Computed values

HSE06@PBE predicts that scheelite-type NaO4I (I41/a) (at 12 GPa) has a calculated smallest direct gap of 3.834 eV. HSEsol gives Ti2GeO6 (C222) (+2.4% uniaxial strain along [100]) a calculated smallest direct gap of 5.386 eV. HSE06+D3(BJ)-ATM predicts that ordered Hf$_{0.5}$Zr$_{0.5}$O$_2$ (I$\bar{4}$m2) ([110]–[001] shear strain: +3%) has a calculated smallest direct gap of 5.945 eV. PBEsol+D3 predicts that PbSnI6 (R3) (-2.4% uniaxial strain along [11-20]) has a calculated smallest direct gap of 0.711 eV. HSE06 gives a free-standing 2D crystal of HfSnSSe$_3$ (biaxially strained in plane by +3%) a calculated smallest direct gap of 1.362 eV. HSE06@PBE predicts that wurtzite ZnS (P63mc) (-1.2% biaxial strain in the (0001) plane) has a calculated smallest direct gap of 3.237 eV. When unstrained ZnS (2H, P63mc) is measured, the band gap is 3.91 eV (2 K, gap at Gamma). GFN1-xTB (tight binding) predicts that a free-standing 2D crystal of ordered W$_{0.5}$Mo$_{0.5}$S$_2$ has a calculated smallest direct gap of 1.756 eV. PBE+D3(BJ) predicts that HfZrSe4 (C2/m) (remark: doubtful: the gap is so narrow that the bands may be crossed or inverted) has a calculated smallest direct gap of 0.114 eV. GLLB-SC predicts that BaSnCl4 (R-3m) has a calculated smallest direct gap of 6.085 eV. RPBE gives ordered In$_{0.75}$Al$_{0.25}$N (P$\bar{4}$3m) (in the Ga$_3$AlN$_4$ lattice) a calculated smallest direct gap of 1.177 eV. B3LYP gives indium aluminum sulfide (InAlS$_3$) (Cm) (ε_[010] = -1%, uniaxial) a calculated smallest direct gap of 3.163 eV. GGA-PBEsol predicts that pyrochlore calcium pyrotantalate (-0.75% isotropic strain within the (111) plane) has a calculated smallest direct gap of 2.345 eV.